harmonic transition-state theory on optB88-vdW//rev-vdW-DF2 run on MoO2Br2(a) → MoO2Br(a) + Br(a) on the Mo(110) surface with a preadsorbed boron density of 23.2 atoms/nm², lateral cell area: 1.12 nm² (remark: the same calculation in rev-vdW-DF2 missed its lab check on clean surfaces' barriers; may be too fast, as any rise to the separated fragments isn't counted) finished: log10(kf/s⁻¹) at 200 °C = 9.1, log10(kf/s⁻¹) at 300 °C = 9.7, log10(kf/s⁻¹) at 400 °C = 10.1, log₁₀ of the surface reaction probability per collision from the gas phase at 300 °C = -1.9